crystal	space group	method	result
La₅SnSi₂	I4/mcm, tetragonal	r2SCAN	states at the Fermi level per eV per atom of its element (La 5d) 0.97; states at the Fermi level per eV per atom of its element (La 4f) 0.078; states at the Fermi level per eV per atom of its element (Sn 5s) 0.023; states at the Fermi level per eV per atom of its element (Sn 5p) 0.21; states at the Fermi level per eV per atom of its element (Si 3p) 0.14
Mo2O2(PO4)(P2O7)	P-1	r²SCAN+U	electrons per atom (filled shells, Mo 4d) 3.4; band centre from the valence band top (filled shells, Mo 4d) -5.07 eV; electrons per atom (filled shells, P 3p) 1.0; band centre from the valence band top (filled shells, P 3p) -6.38 eV; electrons per atom (filled shells, O 2p) 4.9; band centre from the valence band top (filled shells, O 2p) -3.97 eV
KCoCrSe₃	P2₁/m, monoclinic	HSE06	calculated least direct gap 1.76 eV
LaMnF7	P21/c	r²SCAN+U	energy above hull 0.0 meV/atom; density 4.11 g/cm³